low-density amorphous structure of InGaZnO₄ at 5.53 grams per cubic centimetre, O atom (bonded to 2 Ga and 1 Zn; 3.80 Å from the defect) at an O vacancy holding two H (charge +2; as one H on metal and a hydroxyl; the missing O was bonded to 2 In and 2 Zn; nearest metals In at 1.9 Å, In at 2.1 Å, Zn at 2.4 Å, Zn at 3.1 Å and Ga at 3.6 Å)
functional: r²SCAN
remark: such values missed their lab check; a learned potential made the glass
¹⁷O quadrupole coupling constant (C_Q): 5.19 MHz
electric-field-gradient (EFG) asymmetry η: 0.38